Calculated properties

Crystal; Space group; System; Method; Volume [Å³ per atom]
CrTi2HfN4; R3m; at 8 GPa; MACE-MPA-0 (machine-learned potential); 9.6